Calculated properties

Formula & Space group & System & Functional & Theoretical largest energy gap near the Fermi level [eV] & Theoretical E$_{LUMO}$ − E$_{HOMO}$ [eV] & net spin magnetization integrated over the cell [μ_B] & Largest local spin magnetic moment μ$_{spin}$ [μ_B] \\
\hline
M-type LuTaO4 & C2/c & Zn substituting for Ta, 1 in 4 & HSE & 3.212 & 0.606 & 3 & 0.732 \\